First-principles data

GGA-PBEsol predicts that orthorhombic CdCu2Y2 (space group Immm) (cell parameters taken from La2Cu2Cd) has an electronic DOS in a window of about ±0.2 eV centered on the Fermi energy of 0.781 states/eV per atom.